{"compound": "Sn(NMe2)4 adsorbed on fluorinated bixbyite Y2O3(111), with 3.1 bridging F per nm²", "system": "molecularly adsorbed at 0.52 per nm²", "method": "r²SCAN+rVV10", "shortest bond length between an N atom of the adsorbate and an Y atom of the surface [Å]": 2.58, "shortest bond length between an Sn atom of the adsorbate and an O atom of the surface [Å]": 2.17, "largest adsorption-induced change in Sn-N bond length [Å]": 0.121, "largest adsorption-induced change in C-N bond length [Å]": 0.022, "largest adsorption-induced change in C-H bond length [Å]": -0.017}